Computed values

DD-PBE0 run on BaPbHf2O6 in Fm-3m finished: calculated direct band gap = 4.791 eV